DFT results

[r²SCAN] Hf2VAl3 (R-3m): worst-axis resistivity scaling figure of merit ρ0 × λ = 78.6 ×10⁻¹⁶ Ω m²
[r2SCAN + SOC] Y3InSe6 (Cmc21): valence-band spin-splitting energy = 0.00 meV, spin-splitting parameter α of the valence band = 0.08 eV Å, CB spin splitting = 4 meV
[r²SCAN] Zr3Ru5Si2 (P4/mbm): average net Bader charge per Zr atom = 1.69 e, average net Bader charge per Ru atom = -1.27 e, average net Bader charge per Si atom = 0.63 e
[r²SCAN] NpAsS (P21/m): Np local moment = 3.63 μB, S local moment = -0.05 μB